Calculated properties

Formula & Case & Method & Remark & Initial-state chemical shift of the O 1s binding energy from its mean in the defect-free film [eV] & Initial-state chemical shift of the O 1s XPS binding energy from the same atom's defect-free value [eV] \\
\hline
a-InGaZnO$_4$ & O atom (bonded to 2 In, 1 Ga and 1 Zn; 2.77 Å from the defect) at an O vacancy holding one H (charge +1; as H on metal; the missing O was bonded to 3 In; nearest metals In at 2.0 Å, In at 2.1 Å, In at 2.3 Å, Zn at 3.1 Å and In at 3.1 Å) & DFT-r2SCAN & not checked against measurements; a learned potential made the glass; without the cell's charged background, about 0.2 eV higher per unit of positive charge; with the core hole its sign may differ & 0.36 & 0.01 \\